Simulation summary

| formula | symmetry | system | functional | total energy per atom referenced to zero strain [meV/atom] | direction-averaged in-plane stress σ_ip (positive for tension) [GPa] |
|---|---|---|---|---|---|
| Ga3AlO6 | Cm | +3% biaxial strain in the (001) plane, other dimensions held | GGA-PBEsol | 20.47 | 11.06 |
| ZrPtSi | F-43m | -1.5% biaxial strain in the (001) plane | LDA | 6.190 | -3.555 |
| rock-salt hafnium carbide | Fm-3m | -2% biaxial strain in the (001) plane | PET-OMat-S (machine-learned potential) | 18.29 | -12.36 |
| Hf2PtNiSn2 | R3m | +0.75% biaxial strain in the (0001) plane | MACE-MPA-0 (machine-learned potential) | 1.701 | 1.775 |